Simulation summary

rhombohedral caesium dichlorobromide [R-3m] was studied in HSE06 hybrid DFT, where its lowest zone-center optical phonon frequency (negative if imaginary) equals 47.40 1/cm.